formula; symmetry; case; method; mean distance to the nearest neighbour [Å]; distance between the film's outermost nuclei [Å]; shortest distance between two atoms [Å]
(110)-oriented AuGaLi surface; F-43m, cubic; 19.1-Å-thick slab; PBEsol; 2.563; 17.54; 2.480
(11-20)-oriented CaLi4MgSi2 surface; R3m, rhombohedral; 6.7-Å-thick slab; PBEsol; 2.620; 5.994; 2.372